{"compound": "WPt3(100) surface", "space_group": "#59", "system": "slab thickness = 9.1 Å", "method": "EAM (force field)", "E_surf [J m⁻²]": 2.0}
{"compound": "Hg3ZrSe2Br6(001) surface", "space_group": "#14", "system": "slab thickness = 20.3 Å", "method": "r2SCAN+D3(BJ)-ATM", "remark": "doubtful: it includes the strain energy of another functional's geometry", "E_surf [J m⁻²]": 0.3}
{"compound": "ScAlO3(010) surface", "space_group": "#11", "system": "slab thickness = 8.1 Å", "method": "r2SCAN+rVV10", "E_surf [J m⁻²]": 1.8}
{"compound": "La2YNi(110) surface", "space_group": "#99", "system": "slab thickness = 7.4 Å", "method": "PET-OMat-S (machine-learned potential)", "E_surf [J m⁻²]": 0.7}